DFT results

1. Ti3CoIr2Al6 [Cmmm]: r²SCAN lowest optical phonon at the zone centre (negative if imaginary) 104.7 cm⁻¹
2. epsilon-Bi₂O₃ [Pccn], -3% equibiaxial strain in (100): optB86b-vdW calculated smallest direct gap 2.115 eV [experimental value: unstrained Bi2O3 (β, tetragonal, P-421c): band gap = 2.58 eV]
3. Mg₂Y₃Ag [P4/mmm]: r²SCAN formation energy -0.19 eV/atom
4. CaZnP [C2/m], +1% uniaxial strain along [010]: PBEsol (remark: without LO-TO splitting) highest zone-center phonon 287 cm-1
5. ordered Na₂Se₀.₂₅S₀.₇₅ [Pm-3m]: r²SCAN electron effective mass 0.30 m_e
6. GeBiSe₃ [P-31m]: HSE06+D3(BJ) hole mass (harmonic mean over directions) 0.262 m_e, shear modulus (Hill average) 17.68 GPa, Young's modulus (Hill average) 44.97 GPa, elastic constant C11 81.86 GPa, elastic constant C12 29.20 GPa, elastic constant C13 15.36 GPa
7. Hf2ZrVN4 [P3m1]: PBEsol+DMFT largest lasting moment of a d shell in the paramagnet 0.550 μB, largest instantaneous moment of a d shell 1.804 μB, mass enhancement of the quasiparticles 1.301
8. HfIrAuIn [F-43m]: HSE06 (remark: without LO-TO splitting) highest zone-center phonon 147 cm-1
9. KLiZrF6 [P312]: LDA calculated band gap 7.12 eV
10. Sc₂FePd [P4/mmm]: MACE-MPA-0 (machine-learned potential) elastic constant C44 44.83 GPa, Poisson's ratio (Hill average) 0.314, longitudinal speed of sound in a polycrystal 5.274 km/s, transverse speed of sound in a polycrystal 2.746 km/s, elastic Debye temperature 359.2 K
11. GaAl₂N₃ [Imm2], under 20 GPa: r²SCAN longest distance from N to its first shell of neighbours 1.904 Å, change in volume -7.920 %
12. Mg2CdZnTe4 [Amm2]: DD-RSH-CAM calculated band gap 2.73 eV
13. Pt₃Cd₂Cu [P-3m1]: PBEsol resistivity times mean free path, ρλ (in the basal plane) 7.323 10⁻¹⁶ Ω m², resistivity times mean free path, ρλ (along c) 11.29 10⁻¹⁶ Ω m², Poisson's ratio (Hill average) 0.370, longitudinal speed of sound in a polycrystal 4.053 km/s, transverse speed of sound in a polycrystal 1.841 km/s, elastic Debye temperature 247.4 K
14. ordered Ta₀.₅Nb₀.₅Mn [P4/mmm]: PBEsol bulk modulus 249 GPa
15. TaTi₃C₂ [Pm], lattice fixed to that of HfTi₃C₂: PBEsol density of states within about 0.2 eV of the Fermi level 0.735 states/eV per atom, Drude plasma energy (mean over directions) 3.877 eV, resistivity times mean free path, ρλ (mean over directions) 11.05 10⁻¹⁶ Ω m²
16. TiSnTeSSe₂ [P1]: TASK calculated band gap 0.78 eV
17. delafossite ScCuO₂ [R-3m], +0.5% equibiaxial strain in (11-20): HSE06 strain normal to the (11-20) plane -0.361 %
18. TiPtPd₂ [P4/mmm]: HSE06 bulk modulus 221 GPa
19. MnNi₃Ga₂ [P-3m1], +0.75% equibiaxial strain in (0001): r²SCAN strain normal to the (0001) plane -0.423 %
20. TiRuCoGa [F-43m]: r²SCAN lattice constant a 5.921 Å, density 8.883 g/cm³, mean distance to the nearest neighbour 2.564 Å, shortest distance from Ga to its first shell of neighbours 2.564 Å, longest distance from Ga to its first shell of neighbours 2.564 Å
21. ZrNbTa₂Ge₂ [P4mm]: LDA formation energy -0.53 eV/atom
22. Ti₃S₂Se₄ [P3m1], +1% equibiaxial strain in (0001): r2SCAN+D3(BJ) lattice constant a 3.524 Å, lattice constant c 17.75 Å, density 4.555 g/cm³, mean distance to the nearest neighbour 2.493 Å, shortest distance from Se to its first shell of neighbours 2.542 Å, longest distance from Se to its first shell of neighbours 2.568 Å
23. HfZnAl₂ [Cmmm]: HLE17 density of states within about 0.4 eV of the Fermi level 0.273 states/eV per atom
24. TaReMoP3 [Cm]: PBEsol (remark: without LO-TO splitting) highest zone-center phonon 429 cm-1